DFT results

Within HSE06 ΔSCF on r²SCAN geometries, an In atom (neighbours O at 2.10, 2.18, 2.20, 2.24 and 2.27 Å; H at 1.87 Å; nearest metal In at 2.98 Å; 1.87 Å from the defect) at an O vacancy holding two H (charge 0; as two H on metals; the missing O was bonded to 3 In; nearest metals In at 1.9 Å, In at 2.2 Å, In at 2.3 Å, Zn at 2.9 Å and Zn at 3.2 Å) in amorphous In-Ga-Zn-O (In:Ga:Zn = 4:2:3) (remark: not checked against measurements; a learned potential made the glass) is found to have an In 3d core-level shift (CLS) from the mean In binding energy in the pristine film of -0.30 eV.
Within RPBE, Si2H6 adsorbed on bare cubic TaN(100), distorted (coverage 0.65 per nm², reacted: split into 2 × SiH3 (on Ta), 1 Si-Si bond opened) (remark: the same calculation in r2SCAN+rVV10 missed its lab check; the thin slab distorts; the surface is metastable, as it has a lower form; other products may be lower) is found to have a reactive adsorption energy E_ads vs. gas-phase adsorbate (more negative = stronger binding) of -1.21 eV.